Simulation summary

At the r²SCAN level, Cu2TeS (R3m) shows an electrons per atom (filled shells, S 3p) of 4.9 and a band centre from the Fermi level (filled shells, S 3p) of -3.60 eV.